Calculated properties

We ran r2SCAN+rVV10 on the reaction Si-N + HCl → Si-Cl + H-N of one molecule with one Si-N bond in hydrogenated amorphous SiCN with 21 atomic percent hydrogen (simulated as Si46N32C26H28) (minimum from a search over such bonds) (remark: barely checked against measurements; the glass is a bond-switching model; this glass's gap and easiest reactions may be those of defects; probably about 0.2 eV too low, to judge by coupled cluster on molecules; the molecule may have easier ways to react; the attacked bond doesn't fully break) and found that its transition-state energy (relative to the free gas and the empty glass) is -0.42 eV. When interfacial Sn in the Ir(111)/N-TiN(111) coincidence interface (N-terminated TiN) (1 solute per 1.02 nm², 16:13 surface unit cell match, twist angle 13.9°, TiN strain 0.8% and 0.8%) is calculated with r2SCAN (remark: not checked against measurements; an idealized interface, with no sites tried inside the TiN), the segregation energy from a substitutional site in bulk Ir (negative if bound) (most stable site) is -1.42 eV. When AlCl2F adsorbed on Al-terminated NiAl(100) is calculated with optB88-vdW//rev-vdW-DF2 (remark: the same calculation in rev-vdW-DF2 missed its lab check on binding energies), the harmonic free energy of adsorption at 10 Pa (200 °C) is -1.52 eV, the harmonic free energy of adsorption at 10 Pa (300 °C) is -1.26 eV and the harmonic free energy of adsorption at 10 Pa (400 °C) is -1.01 eV. We ran r2SCAN on Rh solute in cubic TiRu in Pm-3m (Δμi ≤ 0 and vacancy E_f ≥ 0 as the only bounds on the rich limits, no limits from other compounds) (remark: this method missed its lab check; this route is in doubt) and found that its equilibrium activation energy of diffusion by Ru vacancies, from its most stable site (Ru-rich) is 7.06 eV, its equilibrium activation energy of diffusion by Ti vacancies, from its most stable site (Ru-rich) is 5.69 eV, its equilibrium activation energy of diffusion by Ru vacancies, from its most stable site (Ti-rich) is 5.36 eV and its equilibrium activation energy of diffusion by Ti vacancies, from its most stable site (Ti-rich) is 10.78 eV. We ran HSE06 on r2SCAN geometries on an In atom (bonded to 5 O and 1 H; to 5 O without the defect; 2.21 Å from the defect) at an O vacancy holding one H (charge +1; as H on metal; the missing O was bonded to 1 In and 2 Zn; nearest metals Zn at 1.7 Å, Zn at 1.9 Å, In at 2.2 Å, Zn at 3.3 Å and Zn at 3.5 Å) in amorphous oxide of In and Zn in the atomic ratio 1:1 (remark: such values missed their lab check, which had only other elements; a learned potential made the glass) and found that its quadrupole coupling C_Q of ¹¹⁵In is 336 MHz. When an O atom (bonded to 2 Ga and 1 Zn; 2.46 Å from the defect) at interstitial H (charge -1; as H on metal; nearest metals Zn at 1.6 Å, Ga at 1.8 Å, Zn at 2.4 Å, Ga at 3.0 Å and Zn at 3.1 Å) in amorphous Ga-Zn oxide (Ga:Zn = 1:1) is calculated with HSE06 on r2SCAN geometries (remark: such values missed their lab check; a learned potential made the glass; usually not the lowest form at this charge), the quadrupole coupling C_Q of ¹⁷O is 5.36 MHz. We ran PBEsol on rescaled r2SCAN geometries on I bound to the Ir vacancy in cubic AlIr in Pm-3m (8 Al and 6 Ir around the I atom, energy to form the vacancy counted, I2 gas as the I source, removed Ir placed in a pure Ir reservoir) (remark: not checked against measurements; the real crystal is probably full of vacancies, unlike this ideal one) and found that its solution energy (without zero-point energy) is 7.31 eV and its solution energy (with zero-point energy from r2SCAN) is 7.33 eV. We ran optB88-vdW//rev-vdW-DF2 on the surface reaction SiHCl3* → SiCl3* + H* on silicon-terminated NbSi2(10-12) precovered with 3.9 CH3O/nm² (simulation cell of 1.53 nm² in the surface plane) (remark: the same calculation in rev-vdW-DF2 missed its lab check on clean surfaces' barriers; it may split as it lands; the saddle is mainly another motion than the bond's breaking) and found that its activation barrier from the adsorbed reactant is 0.27 eV. We ran r2SCAN+rVV10//rev-vdW-DF2 on the decomposition of surface-bound HCOOH to surface-bound HCOO and H on Mo(110) with 1.7 coadsorbed (CH3)3CN per nm² (simulation cell of 1.75 nm² in the surface plane) (remark: the same calculation in rev-vdW-DF2 missed its lab check on clean surfaces' barriers; the clean surface's cell may differ in width; further bonds break past the saddle) and found that its energy of the transition state less that on the clean surface, both relative to the gas is -0.22 eV. We ran RPBE on rescaled r2SCAN geometries on an extra Cl atom in amorphous TiSi (in one cell, at the most stable site, with nearby atoms Ti 2.35, Ti 2.39, Ti 2.49, Ti 2.53, Ti 2.67 Å away, without zero-point energy) (remark: not checked against measurements; a most stable site has a host atom moved to another place, and a lower one may have been missed; a learned potential made the glass) and found that its solution energy at the most stable site (per atom, from Cl2 gas) is 0.02 eV. When S on O's site next to interstitial Cu in α-quartz SiO2 in P3221 (charge 0, spin 1/2, about C1 symmetry, nucleus: S with 2 Si at 2.04 to 2.42 Å and 1 Cu at 2.22 Å, part of the defect, 2.22 Å from the atom with the most spin) is calculated with PBEsol on HSE06 geometries (remark: this charge is never the stable one; the isotropic part lacks core polarization), the isotropic ³³S hyperfine coupling a is 69.4 MHz and the axial ³³S hyperfine coupling b (A∥ = a + 2b) is 22.9 MHz. We ran RPBE//rev-vdW-DF2 on the HfSi(210) surface reaction HfI4* → HfI3* + I* (Si-terminated slab, cell edges b < c < a) (remark: this method puts whole depositions too far uphill) and found that its reaction energy (each species adsorbed separately) is -0.16 eV. We ran DD-PBE0 on HSE06 geometries on the Al_{In}–Zn_{In} pair in bixbyite indium oxide (charge 0, spin 1/2, on the In site with 6 O at a mean 2.18 Å and the In site with 6 O at a mean 2.19 Å, about C1 symmetry, nucleus: In with 6 O at 2.13 to 2.35 Å, 2.35 Å from the atom with the most spin) (remark: a lower, rearranged state exists) and found that its quadrupole coupling eQVzz/h of ¹¹⁵In is 192 MHz and its net spin on the atom (in its Voronoi cell) is -0.005 electrons. We ran CCSD(T)//ωB97X-D3(BJ) on the gas-phase reaction WH2Cl4 + H2 → WH3Cl3 + HCl (remark: the same calculation in ωB97M-V missed its lab check on transition metals' reaction enthalpies) and found that its reaction enthalpy at 298 K is 27.1 kJ/mol. We ran HSE06 on the Ag_{Zn}–v_{Zn} pair in wurtzite zinc oxide in P6_3mc (charge 0, spin 1/2, about Cs symmetry, nucleus: O with 4 Zn at 1.98 Å, 2.98 Å from the atom with the most spin) and found that its isotropic ¹⁷O hyperfine coupling a is -4.44 MHz, its axial ¹⁷O hyperfine coupling b (A∥ = a + 2b) is -5.87 MHz, its net spin on the atom (in its Voronoi cell) is 0.031 electrons, its net s spin on the atom (in its PAW sphere) is 0.001 electrons and its net p spin on the atom (in its PAW sphere) is 0.029 electrons. When Cl diffusion toward the bulk at the Ti(0001) surface (1.9 × 10¹⁴ Cl atoms/cm², migration from the most favorable site no deeper than 2.15 Å to the most favorable one 2.15–4.3 Å deep) is calculated with RPBE on rescaled rev-vdW-DF2 geometries (remark: not checked against measurements; magnetic, but relaxed without spin; a whole plane shifted sideways, so it may depend on the slab's size; not the effective barrier, as the route passes a lower minimum that would trap the atom), the energy of the saddle point relative to the starting site (without zero-point energy) is 1.25 eV. When an ordered monolayer of the phosphonic acid C7H9O3P (R-PO(OH)2 → RPO3H* + ½ H2, R = benzyl) on unmodified TiN (100) surface (areal density 3.74 nm⁻², 1-molecule supercell) is calculated with rev-vdW-DF2 (remark: this kind of calculation missed its lab check; such changes were mostly too negative), the change in work function on coating is 0.53 eV. We ran PBEsol ΔSCF on r2SCAN geometries on Sn on Hf's site next to interstitial Li in monoclinic HfO2 in P21/c (charge +1, atom: Li with 5 O at 1.83 to 2.22 Å, 1 Sn at 2.41 Å and 1 Hf at 2.62 Å, part of the defect) (remark: such values missed their lab check, which had only other elements) and found that its core-level Li 1s binding-energy shift (relative to Li on Hf's site at charge -3) is 1.04 eV. When the N_{O}–v_{In} pair in monoclinic IGZO in P2/m (Ga and Zn ordered in rows, charge +1, spin 1/2, on the In site with 6 O at a mean 2.19 Å and the O site with 1 Ga and 3 In at a mean 2.15 Å, about C1 symmetry, nucleus: Zn with 4 O at 1.93 to 2.16 Å, 3.84 Å from the atom with the most spin) is calculated with HSE06 (remark: the isotropic part lacks core polarization), the principal ⁶⁷Zn hyperfine value (smallest in size) is 1.43 MHz, the principal ⁶⁷Zn hyperfine value (middle in size) is 1.53 MHz and the principal ⁶⁷Zn hyperfine value (largest in size) is 2.24 MHz. When the hydrolysis of the Ge-Ge bond in GeH2(GeH3)-GeH3 (a cluster model of germanium) in aqueous solution (1 extra explicit H2O, pure water, direct path, no adduct) is calculated with PBE0-D3(BJ)/SMD//B3LYP-D4 (remark: this method missed its lab check), the Gibbs energy of the reactant complex relative to the separated reactants (25 °C) is 17.4 kJ/mol, the Gibbs energy of the transition state relative to the separated reactants (Ge-O forms, Ge-Ge breaks and H transfer, 25 °C) is 186.7 kJ/mol and the Gibbs energy of the product complex relative to the separated reactants (25 °C) is 46.5 kJ/mol. We ran HSE06 on B on Si's site near the interface of SiO2 on the polar faces of 4H-SiC (1.5 Å into the 4H-SiC from interface 2, the C face, (000-1), of 4H-SiC against SiO2, at a site bonded to 4 C) (remark: one site in one model; this method missed its lab check) and found that its transition level above valence band of 4H-SiC (+1/0) is 0.71 eV, its transition level below conduction band of 4H-SiC (+1/0) is 2.42 eV, its transition level above valence band of amorphous SiO2 (+1/0) is 3.08 eV, its transition level below conduction band of amorphous SiO2 (+1/0) is 4.39 eV, its transition level above valence band of 4H-SiC (0/-1) is 0.97 eV and its transition level below conduction band of 4H-SiC (0/-1) is 2.17 eV. When vacancy-compensated Gd-doped Pca2₁ HfO2, Gd on 6.25% of cation sites and vacancies on 1.56% of O sites (film orientation (111), biaxial strain -2%, one Hf30Gd2O63 SQS, switching path: uniform, polar ↔ spacer layer swap) is calculated with PBEsol (remark: the same calculation in r2SCAN+rVV10 missed its lab check; real films switch at far lower fields), the intrinsic coercive field from the path's steepest slope (forward) is 6.9 MV/cm and the intrinsic coercive field from the path's steepest slope (backward) is 9.2 MV/cm. When the decomposition of surface-bound O3 to surface-bound O2 and O on Rh(211) with 2.8 coadsorbed CH2CHCH2 per nm² (simulation cell of 1.07 nm² in the surface plane) is calculated with harmonic transition-state theory on optB88-vdW//rev-vdW-DF2 (remark: the same calculation in rev-vdW-DF2 missed its lab check on clean surfaces' barriers; an adsorbed state may be short-lived; it may split as it lands; the layer rearranges into a higher form than its reference, and a lower one may exist; no saddle, as the path falls straight to the products), the log10 of the forward rate constant in s⁻¹ (200 °C) is 13.0, the log10 of the forward rate constant in s⁻¹ (300 °C) is 13.1 and the log10 of the forward rate constant in s⁻¹ (400 °C) is 13.1. When the C_i-H_i defect pair in hexagonal ruthenium in P6_3/mmc (96-site supercell, C–H distance 4.26 Å, no shared host neighbors, C coordinated by 6 Ru and H by 6 Ru) is calculated with r2SCAN (remark: not checked against measurements), the binding energy (positive if they attract) is 0.013 eV. We ran r2SCAN+rVV10 on the band of the bend of SiH bonded to two Ge and Si (2 modes per cell) at the reacting site after the step SiH4(g) → SiH3* + H* (at the two atoms of one dimer (bare Si and bare Si)) on clean Si0.25Ge0.75(001)-2×1 (2.5 nm² cell) (remark: not checked against measurements; the product may have lower forms) and found that its infrared intensity (per cell, field normal to the surface) is 0.3 km/mol. When the reaction In(CH3)3(g) → In(CH3)2* + CH3* (dissociative adsorption; In(CH3)2 goes to the P atom and CH3 to the Ga atom) at two bonded surface atoms (bare Ga and bare P) on clean GaP(110) (1.25 nm² cell) is calculated with r2SCAN+rVV10 (remark: not checked against measurements), the reaction energy (from the separated reactants to the product) is -1.78 eV. We ran HSE06 on r2SCAN+rVV10 geometries on antipolar orthorhombic Pbca HfO2 with an yttrium cation fraction of 12.5% and a compensating oxygen-vacancy concentration of 3.12% of O sites (coherent with the (111) plane of the polar phase at +2% biaxial strain, in its own most stable orientation, one SQS supercell (Hf28Y4O62)) (remark: not checked against measurements) and found that its theoretical band gap (counting any defect levels) is 5.65 eV. When an As_{Bi} center in monoclinic BiSbTe3 in P2/m (chemically ordered alloy, elemental reservoirs (Δμi = 0 for all species)) is calculated with rev-vdW-DF2 with HSE06 band edges (remark: an unsure finite-size correction; not checked against measurements), the formation energy with Fermi level in mid gap is 0.56 eV and the most stable charge with Fermi level in mid gap is 0.00 e. We ran HSE06 on Hf on La's site next to N on O's site in hexagonal La2O3 in P-3m1 (in its lowest form at each charge) (remark: its two charges lie on unlike sites or axes; not checked against measurements) and found that its transition level above valence band (+3/0) is 2.09 eV. When the dissociation step *Si(CH3)2 → *SiCH3 + *CH3 on the (111) facet of Pt is calculated with r2SCAN+rVV10//rev-vdW-DF2 (remark: not checked against measurements), the reaction energy (each species adsorbed separately) is -0.58 eV. When wurtzite ZnO:Y with 4.17% cation-site substitution and 2.08% of cation sites vacant for charge compensation (single-domain, fully relaxed Zn45Y2O48 supercell, one special quasi-random structure) is calculated with PBEsol (remark: not checked against measurements), the elastic constant C11 is 185 GPa, the elastic constant C12 is 112 GPa, the elastic constant C13 is 99 GPa, the elastic constant C33 is 202 GPa and the elastic constant C44 is 35 GPa. When an S vacancy decorated with 2 H atoms in the interfacial region of amorphous Al2O3 on monolayer MoS2 (z = 1.5 Å into the MoS2 monolayer, with z = 0 at interface 1) is calculated with HSE06+D3(BJ) (remark: one site in one model; not checked against measurements), the binding energy (positive if bound) relative to 2 free H atoms (charge +1 before and after) is 7.39 eV, the binding energy (positive if bound) relative to 2 free H atoms (charge 0 before and after) is 6.33 eV, the binding energy (positive if bound) relative to 2 free H atoms (Fermi level at the VBM of monolayer MoS2) is 8.10 eV, the binding energy (positive if bound) relative to 2 free H atoms (Fermi level at mid-gap of monolayer MoS2) is 6.44 eV and the binding energy (positive if bound) relative to 2 free H atoms (Fermi level at the CBM of monolayer MoS2) is 5.54 eV.